{"compound": "zinc-blende GaAs", "space_group": "F-43m", "system": "O on As's site next to Si on Ga's site, charge +1, spin 1/2, about C1 symmetry, nucleus: As with 4 Ga at 2.44 to 2.45 Å, 2.45 Å from the atom with the most spin", "method": "DD-PBE0 on HSE06 geometries", "remark": "this charge is never the stable one; the isotropic part lacks core polarization", "isotropic part of the ⁷⁵As hyperfine interaction [MHz]": 69.7, "⁷⁵As anisotropic HFCC (A∥ − A_iso)/2 [MHz]": 20.0}